Within LDA, the (001) surface of C54 TiSi2 (Fddd) (8.5 Å film) is found to have a work function of 3.95 eV. In the lab, TiSi2 (Fddd) shows a work function of 3.95 eV. The (001) surface of AuIn2Sb2 (P2/c) (11.4 Å film) was studied in PBE+D3(BJ), where its work function equals 4.30 eV.